Computed values

## Sn2PtSe6 in R-3, #148
mBEEF results
harmonic average of the effective mass of holes over crystal directions: 0.292 m0

## Pt2Mo-type Ni2V in Immm, #71, under uniaxial strain of +1% in the [001] direction
r²SCAN results
lowest optical phonon frequency at Γ (imaginary shown as negative): 191.7 cm⁻¹

## karrooite (magnesium dititanate)
HISS results
computed bandgap: 5.28 eV
lab value: band gap = 3.6 eV (298 K)

## Cd3MgS4 in P3m1, #156, under uniaxial strain of +3% in the [0001] direction
PET-OMAD-S+D3(BJ) (machine-learned potential) results
strain-induced change in total energy: 4.085 meV per atom
uniaxial normal stress (compression negative): 1.931 GPa

## Mg4SbAs7 in P1, #1
r²SCAN results
average nearest-neighbor distance around As (CN = 4): 2.555 angstrom

## AgKSe in P63/mmc, #194
r2SCAN+D3(BJ) results
computed bandgap: 0.49 eV

## ZnBeS2 in P-4m2, #115, +3% equibiaxial strain in (001)
PBE0 results
computed bandgap: 4.85 eV

## AuNa2Ag in I-4m2
PET-MAD-S 1.6 (machine-learned potential) results
frequency of the highest optical mode at Γ in the computed cell: 213.8 cm⁻¹

## AgMgSc4 in P4/mmm, #123
MACE-MPA-0 (machine-learned potential) results
lowest optical phonon frequency at Γ (imaginary shown as negative): 80.37 cm⁻¹

## Sn2Cs2Br5I in Amm2, #38
SevenNet-l3i5 (machine-learned potential) results
ΔE_f: -1.29 eV atom⁻¹

## Hf2MoAg in Fm-3m
PET-OMAD-S (machine-learned potential) results
bulk modulus K: 150 GPa

## MgSnCl6 in R-3
r²SCAN results
Debye temperature from elastic wave velocities: 295.6 K

## AlCu3 in I4/mmm, #139
vdW-DF3-opt2 results
density of states N(E) averaged over approximately E_F ± 0.2 eV: 0.312 states/eV per atom
mean carrier speed at the Fermi energy: 9.691 10⁵ m/s

## HfSi3C4 in P-4m2, #115
GLLB-SC results
m_e*: 0.38 m0

## Zn2AgAu2Ba in C2/m, #12
r²SCAN results
volume: 22.1 Å^3/atom

## Ga3InPSb3 in P3m1, #156
HSE results
computed bandgap: 0.00 eV